First-principles data

Formula & Symmetry & System & Functional & Remark & Result \\
\hline
KNaTeBr6 & P312 & - & HSE06+SOC & - & calculated largest energy gap near the Fermi level 2.914 eV; calculated energy gap between occupied and unoccupied states 2.914 eV \\
sodalite-type C4A3 & - & Pb-for-Al substitution, substituted fraction x = 1/12 & DD-r²SCANH & doubtful & calculated largest energy gap near the Fermi level 3.374 eV \\
Mg2Cd4S5Se & Cm & Al-for-Cd substitution (site 2 of 4), substituted fraction x = 1/12 & DFT (PBEsol) & - & calculated largest energy gap near the Fermi level 1.555 eV; calculated energy gap between occupied and unoccupied states 0.000 eV \\
magnesium carbodiimide & R-3m & - & r2SCAN meta-GGA & - & calculated largest energy gap near the Fermi level 4.292 eV; calculated energy gap between occupied and unoccupied states 4.292 eV \\
Mg2Cd5Se2Te5 & Cm & neutral Se-on-Cd antisite (site 4 of 5), 42 atoms per supercell & DFT (PBEsol) & doubtful: it relaxed to a cell whose proportions differ from the given one's by over 8% & calculated largest energy gap near the Fermi level 0.507 eV; calculated energy gap between occupied and unoccupied states 0.507 eV \\
Pb6S2Se3Te & P3m1 & - & HSEsol & - & calculated largest energy gap near the Fermi level 0.800 eV; calculated energy gap between occupied and unoccupied states 0.800 eV \\
GeSi4O10 & F222 & neutral O vacancy defect (site 3 of 3), 30 atoms per supercell & HSE06 hybrid DFT & - & calculated largest energy gap near the Fermi level 6.287 eV; calculated energy gap between occupied and unoccupied states 6.287 eV \\
Y2Sc5InN8 & R3m & neutral N vacancy defect (site 6 of 8), 48 atoms per supercell & HSE06 hybrid DFT & - & calculated largest energy gap near the Fermi level 0.716 eV; calculated energy gap between occupied and unoccupied states 0.000 eV \\